Calculated properties

| formula | case | theory | remark | E$_{seg}$(Ga) vs. slab center, negative means segregation is favored [eV per Ga] |
|---|---|---|---|---|
| freestanding (0001)-oriented α-Al$_2$O$_3$ (corundum structure, R$\bar{3}$c) film 7 cation layers thick | indexed on a 4.8 × 4.8 × 13.0 Å cell, 2×2 cell, bare, doped with 1 Ga for Al per 78 Å² cell, dopants in the outermost cation layer | r2SCAN+rVV10 | this method missed its lab check | -0.525 |